Simulation summary

A Vac_{Ta}× center in TaSiCSn [Pmm2, #25] (pure-element reservoirs, 32-atom supercell) was studied in PET-OMAD-S (machine-learned potential), where its energy of formation equals 1.11 eV.

Within PBEsol, a Nb_{Ti}× center in Ti₂NbAl₉ [C2/m, #12] (pure-element reservoirs, 36-atom supercell) is found to have an energy of formation of -0.07 eV.

A Vac_{O}× center (4-fold site) in ordered Sn₀.₅Si₀.₅O₂ [Cmmm, #65] (pure-element reservoirs, 24-atom supercell) was studied in r2SCAN, where its energy of formation equals 4.03 eV.

A S_{Sb}× center (6-fold site) in Sb₂SSeTe [R3m, #160] (pure-element reservoirs, 35-atom supercell) was studied in PBE+D3 (remark: doubtful: it includes the strain energy of another functional's geometry), where its energy of formation equals 1.64 eV.

A Caᵢ× center in CaCd₃ [Pm-3m, #221] (in the cadmium-rich limit, using a cell of 32 atoms) was studied in PET-OMat-S (machine-learned potential), where its energy of formation equals 0.01 eV.

An In_{Sc}× center (site 3 of 3) in Sc₂InN₃ [P-3m1, #164] (pure-element reservoirs, 48-atom supercell) was studied in PBEsol, where its energy of formation equals 4.55 eV.

A Vac_{Zn}× center in chalcopyrite-type ZnGeP₂ (pure-element reservoirs, 32-atom supercell) was studied in r2SCAN (remark: doubtful), where its energy of formation equals 3.38 eV.

Within PBE+D3(BJ), a neutral Se vacancy (site 1 of 3) in In2Ga2Se3Te [P3m1] (32-atom cell, from the pure elements) is found to have an energy of formation of 2.29 eV.

A neutral Sn vacancy (site 3 of 3) in Sn3GeO8 [Pmmm] (24-atom cell, from the pure elements) was studied in PBE (remark: doubtful: it includes the strain energy of another functional's geometry), where its energy of formation equals 11.74 eV.

A Vac_{Ag}× center (site 4 of 4) in AgAl [Pm, #6] (in the silver-rich limit, using a cell of 32 atoms) was studied in r2SCAN, where its energy of formation equals 0.48 eV.

A Vac_{Sb}× center in ordered AlAs₀.₅Sb₀.₅ [P-4m2, #115] (pure-element reservoirs, 32-atom supercell) was studied in PBEsol, where its energy of formation equals 2.78 eV.

Within PET-OMat-S (machine-learned potential), a Cᵢ× center in Ti₂CO [R-3m, #166] (pure-element reservoirs, 28-atom supercell) is found to have an energy of formation of 4.43 eV.